Ag3Ga (Pm-3m) (+0.8% biaxial strain in the (111) plane) was studied in HSE06, where its mean atomic volume equals 18 A^3/atom. Within SCAN, FeSc3N (Pm-3m) is found to have a mean atomic volume of 17 A^3/atom. Within HSE06, HfTiNb8 (Cmmm) (+4.5% biaxial strain in the (010) plane) is found to have a mean atomic volume of 19 A^3/atom. Within PBEsol, Al2BiSbTe4 (P2/m, No. 10) (at 3 GPa) is found to have a mean atomic volume of 26 A^3/atom.